DFT results

Ti3Nb13 (space group Amm2, no. 38) was studied in DFT (r2SCAN), where its density equals 7.85 g/cm³, its energy above competing phases equals 23 meV/atom, its cohesive energy equals 6.08 eV/atom and its states at Fermi level equals 1.50 per eV per atom.
Within PET-MAD, the (10-10) surface of EuCu2Al3 (space group P6/mmm) is found to have an adsorption energy of whole N2 by a learned potential, which relaxed the structures of -0.17 eV.
Within optB86b-vdW, Rb2Pt2Ge (space group R-3m, no. 166) is found to have a volume of 35.3 Å³ per atom.
Within hybrid DFT (HSE06), Bi3O4Cl (space group C2/c, no. 15) is found to have a computed least direct gap of 3.63 eV.
Zr3GeO8 (space group I-42m) (no spin) was studied in DFT (r2SCAN), where its formation energy equals -3.27 eV per atom.
EuGd2BeO5 (space group P21/c, no. 14) was studied in DFT (r2SCAN) (remark: the magnetic order is undecided), where its largest atomic moment equals 6.86 μB, its magnetisation equals 0.75 T and its lead of parallel spins over the best other order equals -4 meV per magnetic atom.
Within DFT (r2SCAN), CuAu-ordered InGaP2 (space group P-4m2, no. 115) is found to have a formation energy of -0.42 eV per atom.
BaBiBS4 (space group C2/m) was studied in the study of doping limits (r²SCAN+rVV10, against HSE06's band edges), where its n-type doping limit below the conduction-band bottom equals 0.47 eV.
Ti2SnO6 (space group C2/m, no. 12) was studied in r²SCAN+U, where its density equals 5.63 g/cm³ and its energy above competing phases equals 142 meV/atom.
Within hybrid DFT (HSE06), alpha-trizinc divanadate is found to have a net magnetic moment of 0.00 μB per atom.
Within r²SCAN+rVV10, NaAlPo2 (space group I4/mcm, no. 140) is found to have a formation energy of -0.58 eV per atom.
Within DFT (r2SCAN), Co2ZnSi(110) (space group P4/mmm, no. 123) is found to have a work function of 4.84 eV.
Within DFT (r2SCAN), Fe15GaGe4(100) (space group P4/mmm, no. 123) is found to have a surface energy of 2.10 J/m².
Within r²SCAN (on a learned potential's structures, which DFT didn't relax again where its forces were small, with any size correction from that potential's own relaxations), wolframite-type indium orthotantalate (ion: O, by: vacancy, directions: 1) is found to have a migration barrier for O by vacancies along the easiest path of 1.11 eV.
Within r²SCAN+rVV10, Nb3AsTe3 (space group P63/m, no. 176) is found to have an elongation of the equilibrium shape of 1, a flatness of the equilibrium shape of 1, a mean surface energy of the equilibrium shape of 0.89 J/m², a formation energy of a 5 nm particle of -0.471 eV per atom and a sphericity of the equilibrium shape of 0.93.
W2FeB2 (space group Immm, no. 71) was studied in DFT (r2SCAN), where its density equals 14.30 g/cm³, its energy above competing phases equals 16 meV/atom, its cohesive energy equals 6.96 eV/atom and its states at Fermi level equals 0.41 per eV per atom.
Ca3Ag5(20-21) (space group P-62m, no. 189) was studied in DFT (r2SCAN), where its surface energy equals 0.73 J/m².
Within HSE06+D3, Pm2Ga2Se (space group R-3m) (remark: 4f moments left out) is found to have a net magnetic moment of 0.00 μB per atom.
Within hybrid DFT (HSE06), Li3In(PO4)2 (space group C2/m) is found to have a computed least direct gap of 5.78 eV and a computed band gap with spin-orbit coupling of 5.59 eV.
Within r²SCAN+rVV10, with faces that a learned potential relaxed and DFT didn't, Zn2SnGeAs4 (space group I-4, no. 82) (face: (0 0 1)) is found to have a formation energy of a 5 nm particle, from slabs that a learned potential relaxed and DFT didn't of -0.063 eV per atom.
CuCd2GaSe4 (space group I-42m) was studied in HSE06+D3, where its volume equals 24.3 Å³ per atom.
Within DFT (r2SCAN), the (100) surface of Eu3HgO (space group Pm-3m) is found to have an adsorption energy of whole NH3 in r2SCAN of -0.56 eV.
As measured, Ga2Te3 (F-43m) has a cohesive energy of 3.04 eV per atom (heats of formation). As measured, Ga2Te3 (sphalerite, F-43m) has a density of 5.75 g/cm³. gallium sesquitelluride (space group Cc, no. 9) was studied in r²SCAN+rVV10, where its density equals 5.52 g/cm³, its energy above competing phases equals -3 meV/atom and its cohesive energy equals 3.08 eV/atom.
Within DFT (r2SCAN), Fe7PtN2(001) (space group P4/mmm, no. 123) (slab: large) is found to have an adsorption energy of O by r2SCAN of -0.185 eV.